## Au3Ag2Zn2 (space group C2/m)
r2SCAN results
formation energy per atom: -0.1 eV atom⁻¹

## Ta4MoVC6 (space group C2/m)
HSE06 results
remark: doubtful: it includes the strain energy of another functional's geometry
formation energy per atom: -0.5 eV atom⁻¹

## CsAuTe (space group Pmma)
PBEsol+D3(BJ) results
remark: doubtful: it includes the strain energy of another functional's geometry
formation energy per atom: -0.5 eV atom⁻¹

## ScBiGa4Al2N8 (space group Pm)
WC results
remark: doubtful: it includes the strain energy of another functional's geometry
formation energy per atom: -0.6 eV atom⁻¹

## Nb2Co3Ag (space group Ama2)
PET-OMat-S (machine-learned potential) results
formation energy per atom: 0.1 eV atom⁻¹

## MgTiNi2Sb2 (space group I-42d)
PET-OMat-S (machine-learned potential) results
formation energy per atom: -0.5 eV atom⁻¹

## Cd2SnGeAs4 (space group I-42m)
r2SCAN results
formation energy per atom: -0.1 eV atom⁻¹

## V2ZrCrN4 (space group Pmmm)
HSE06 results
formation energy per atom: -1.3 eV atom⁻¹

## Zr5Al (space group P-62m)
LAK results
remark: doubtful: it includes the strain energy of another functional's geometry
formation energy per atom: -0.1 eV atom⁻¹

## V2CuGa (space group P21/m)
MACE-MPA-0 (machine-learned potential) results
formation energy per atom: -0.1 eV atom⁻¹

## A15 Ta3Pt
TPSS results
remark: doubtful: it includes the strain energy of another functional's geometry
formation energy per atom: -0.4 eV atom⁻¹

## hexagonal WO3 (space group P6/mmm)
HSE06 results
formation energy per atom: -2.1 eV atom⁻¹
lab value: WO3 (P21/c): formation enthalpy -201.45 kcal/mol (298 K, yellow form)

## Mn2Ag2AlS6 (space group C2/m)
MACE-MPA-0 (machine-learned potential) results
formation energy per atom: -0.6 eV atom⁻¹

## CaPd2GeSi (space group I4mm)
PBEsol results
formation energy per atom: -0.8 eV atom⁻¹

## In2GaBP4 (space group Pmm2)
PBEsol results
formation energy per atom: -0.1 eV atom⁻¹

## ZrS2 (space group R-3m)
LDA results
formation energy per atom: -1.7 eV atom⁻¹
lab value: ZrS2 (hexagonal, P-3m1): formation enthalpy -577.4 kJ/mol (298 K)